r2SCAN meta-GGA predicts that a freestanding 0.87 nm thick membrane with (111) surface orientation, made of TiSi$_{2}$ (Fddd) (a the shortest and c the longest lattice parameter, 14-atomic-layer film, Si-terminated top and bottom by a cut 0.28 Å above the next Si layer, Cl coverage of 4.4 atoms/nm² as an ordered layer on the top face) (remark: not checked against measurements; for the clean film: partly reconstructed from the ideal cut) has an adsorption energy per Cl atom relative to ½ Cl$_{2}$ (negative = bound, no ZPE) of -2.00 eV.